| Compound | Space group | System | Functional | Remark | Electron affinity [eV] |
|---|---|---|---|---|---|
| Al7BN8 | Cm | (001) surface, ending in N over Al2N, from the bulk band edges | HSE06 hybrid DFT | - | 1.2 |
| (100) olivine LiMgAsO4 surface | - | Mg-terminated, with 2 O beneath, from the bulk band edges | r2SCAN meta-GGA | - | 1.8 |
| (001) β-dicalcium silicate surface | P2_1/c | CaO-terminated, with O beneath, from the bulk band edges | HSE06 hybrid DFT | - | -0.9 |
| (120) K2In2B2P4O16(OH)2 surface | P-1 | O-terminated, with O and O beneath, from the bulk band edges | HSE06 hybrid DFT | - | 2.9 |
| LiMn2O4 | C2/m | (110) surface, ending in half a plane of Mn over Li, from the bulk band edges | HSE06 hybrid DFT | - | 2.6 |
| (001) alpha-yttrium disilicate surface | - | O-terminated, with 2 O beneath, from the bulk band edges | r2SCAN meta-GGA | - | 1.1 |
| (021) AlPSe3S surface | P1 | terminated by 2 Se, with AlP beneath, from the bulk band edges | HSE06 hybrid DFT | - | 4.5 |
| (0001) YZnPO surface | R-3m | Zn-terminated, with P beneath, from the bulk band edges | HSE06 hybrid DFT | - | 2.5 |
| PrTeCl | P4/nmm | (001) surface, ending in Te over Pr, from the bulk band edges | r²SCAN+rVV10 | 4f levels left out | 5.1 |
| hafnium triselenide (HfSe3) | Cmcm | (130) surface, Se-terminated, with Se and HfSe beneath, from the bulk band edges | HSE06 hybrid DFT | - | 4.7 |
| (021) MnSc2TeO8 surface | Cmmm | terminated by a half-occupied layer of TeO2, with O beneath, from the bulk band edges | HSE06 hybrid DFT | - | 4.6 |
| (116) CuGa2AsSe2 surface | I-4m2 | CuGa2AsSe2-terminated, with CuGa2AsSe2 beneath, from the bulk band edges | r2SCAN meta-GGA | - | 4.6 |